Calculated properties

We ran HSE06 on Ba3Mg2P4Sr in Cm (remark: doubtful: it includes the strain energy of another functional's geometry) and found that its ΔH_mix relative to Ba2MgP2 (Cmc21) and Sr2MgP2 (Cmc21) is -7.458 meV atom⁻¹.